DFT results

ScAlN2 (P4/mmm), +1.5% biaxial strain in the (100) plane | PBE | harmonic mean of the directional hole effective masses: 0.284 m_e | E_strained − E_unstrained: 6.878 meV per atom | direction-averaged in-plane stress σ_ip (positive for tension): 7.266 GPa